compound  theory  electron barrier from the first layer into the second [eV]  hole barrier from the first layer into the second [eV]  calculated first layer's gap [eV]  calculated second layer's gap [eV]
ZnCdS (Zn content 75%)/ZnCdS (Zn content 25%) interface, strained to Zn0.5Cd0.5S (001)  HSE06 + spin-orbit coupling  -0.530  0.0372  2.77  2.28